{"compound": "amorphous In-Zn-O with In:Zn = 2:1", "system": "In atom (neighbours O at 2.09, 2.13 and 2.15 Å; H at 2.02 Å; nearest metal Zn at 2.96 Å; 1.73 Å from the defect) with the most spin in its sphere at an O vacancy with one H 2.7 Å away (charge 0; as H on metal; the missing O was bonded to 3 In; the metals nearest to the vacant site are In at 1.7 Å, Zn at 2.4 Å, In at 2.5 Å, Zn at 2.5 Å and Zn at 3.2 Å)", "method": "HSE06 on r²SCAN geometries", "remark": "a learned potential made the glass; the structure isn't a minimum in HSE06; it may ionize in a larger cell; this form is never the stable one in HSE06", "atomic s spin population ρ_s in the PAW sphere [electrons]": 0.124, "atomic p spin population (PAW sphere) [electrons]": 0.102, "d component of the site-projected spin magnetisation (PAW sphere) [electrons]": 0.006}
{"compound": "amorphous In-Ga-Zn oxide (In:Ga:Zn = 4:1:1)", "system": "O atom (neighbours Ga at 1.83 Å (which has 2 O), In at 2.07 Å (5 O), In at 2.08 Å (5 O); 2.58 Å from the defect) at an O vacancy holding one H (charge 0; as H on metal; the missing O was bonded to 3 In; nearest metals Ga at 2.0 Å, In at 2.3 Å, In at 2.3 Å, In at 2.6 Å and In at 3.7 Å)", "method": "HSE06 on r²SCAN geometries", "remark": "a learned potential made the glass; the structure isn't a minimum in HSE06; it may ionize in a larger cell; this form is never the stable one in HSE06", "atomic s spin population ρ_s in the PAW sphere [electrons]": 0.003, "atomic p spin population (PAW sphere) [electrons]": 0.057}
{"compound": "amorphous Ga-Zn-O with Ga:Zn = 1:5", "system": "Ga atom (neighbours O at 1.85, 1.86 and 1.88 Å; nearest metal Zn at 2.89 Å; 1.75 Å from the defect) with the most spin in its sphere at an O vacancy with one H 2.4 Å away (charge 0; as H on metal; the missing O was bonded to 1 Ga and 3 Zn; the metals nearest to the vacant site are Ga at 1.7 Å, Zn at 2.1 Å, Zn at 2.1 Å, Zn at 2.5 Å and Ga at 3.2 Å)", "method": "LAK on r²SCAN geometries", "remark": "a learned potential made the glass; this form is never the stable one in HSE06", "atomic s spin population ρ_s in the PAW sphere [electrons]": 0.116, "atomic p spin population (PAW sphere) [electrons]": 0.115, "d component of the site-projected spin magnetisation (PAW sphere) [electrons]": 0.002}
{"compound": "amorphous multicomponent oxide with In, Ga and Zn cations in a mole ratio of 3:2:1", "system": "H atom (neighbours In at 1.89 Å (which has 4 O), In at 2.06 Å (5 O), In at 2.20 Å (5 O); nearest O at 2.48 and 2.66 Å) at an O vacancy holding one H (charge 0; as H on metal; the missing O was bonded to 4 In; nearest metals In at 2.1 Å, In at 2.1 Å, In at 2.1 Å, In at 2.6 Å and In at 2.9 Å)", "method": "HSE06 on r²SCAN geometries", "remark": "a learned potential made the glass; it may ionize in a larger cell; this form is never the stable one in HSE06", "atomic s spin population ρ_s in the PAW sphere [electrons]": 0.005}
{"compound": "am-InGaZnO4", "system": "In atom (neighbours O at 2.06, 2.18, 2.20, 2.21, 2.27 and 2.32 Å; nearest metal Ga at 3.08 Å; 6.27 Å from the defect) at an O vacancy holding one H (charge 0; as H on metal; the missing O was bonded to 3 In and 1 Zn; nearest metals Zn at 1.8 Å, In at 2.2 Å, In at 2.4 Å, In at 2.4 Å and Ga at 3.7 Å)", "method": "HSE06 on r²SCAN geometries", "remark": "a learned potential made the glass; it may ionize in a larger cell; this form is never the stable one in HSE06", "atomic s spin population ρ_s in the PAW sphere [electrons]": 0.004, "atomic p spin population (PAW sphere) [electrons]": 0.002, "d component of the site-projected spin magnetisation (PAW sphere) [electrons]": 0.001}
{"compound": "amorphous In-Ga oxide (In:Ga = 3:1)", "system": "In atom (neighbours O at 2.09, 2.10, 2.12 and 2.14 Å; nearest metal Ga at 3.00 Å; 2.56 Å from the defect) at an O vacancy with one H 3.9 Å away (charge 0; as H on metal; the missing O was bonded to 1 In and 2 Ga; the metals nearest to the vacant site are Ga at 1.4 Å, In at 2.2 Å, In at 2.5 Å, In at 2.6 Å and In at 3.6 Å)", "method": "HSE06 on r²SCAN geometries", "remark": "a learned potential made the glass; this form is never the stable one in HSE06", "atomic s spin population ρ_s in the PAW sphere [electrons]": 0.010, "atomic p spin population (PAW sphere) [electrons]": 0.013, "d component of the site-projected spin magnetisation (PAW sphere) [electrons]": 0.007}
{"compound": "amorphous In-Ga-O with In:Ga = 2:1", "system": "O atom (neighbours Ga at 1.82 Å (which has 4 O), In at 2.09 Å (6 O), In at 2.16 Å (4 O); 3.12 Å from the defect) at an O vacancy (charge +1; the missing O was bonded to 2 In and 1 Ga; nearest metals In at 2.0 Å, Ga at 2.0 Å, In at 2.0 Å, In at 3.5 Å and In at 3.9 Å)", "method": "DFT-r2SCAN", "remark": "a learned potential made the glass; the structure isn't a minimum in HSE06; it may ionize in a larger cell; this form is never the stable one in HSE06", "atomic s spin population ρ_s in the PAW sphere [electrons]": 0.008, "atomic p spin population (PAW sphere) [electrons]": 0.040}
{"compound": "amorphous multicomponent oxide with In, Ga and Zn cations in a mole ratio of 2:1:2", "system": "Zn atom (neighbours O at 1.85, 1.92 and 1.96 Å; nearest metal Zn at 2.73 Å; 2.33 Å from the defect) at an O vacancy holding one H (charge 0; as H on metal; the missing O was bonded to 1 In and 3 Zn; nearest metals Zn at 1.8 Å, Zn at 2.3 Å, Zn at 2.3 Å, In at 3.1 Å and Zn at 3.6 Å)", "method": "DFT-r2SCAN", "remark": "a learned potential made the glass; this form is never the stable one in HSE06", "atomic s spin population ρ_s in the PAW sphere [electrons]": 0.008, "atomic p spin population (PAW sphere) [electrons]": 0.017, "d component of the site-projected spin magnetisation (PAW sphere) [electrons]": 0.014}